DFT results

Crystal & Space group & Functional & a-axis lattice thermal conductivity at room temperature (BTE, HSE06) [W/m·K] & HSE06 phonon thermal conductivity in the b direction at room temperature from Boltzmann transport theory [W/m·K] & HSE06 lattice thermal conductivity κ$_{lat}$ in the c direction at room temperature from the phonon Boltzmann equation [W/m·K] & HSE06 BTE mean free path Λ$_{50}$ at 50% thermal conductivity accumulation at room temperature [nm] & Isotopically pure mean κ$_{L}$ at room temperature (HSE06, BTE) [W/m·K] & Four-phonon scattering fraction for heat-carrying phonons at room temperature (BTE, HSE06) [%] \\
\hline
Na$_{3}$Mg$_{2}$SbS$_{6}$ & C2/m & HSE06 & 2.99 & 2.68 & 1.92 & 13.0 & 2.49 & 9.0 \\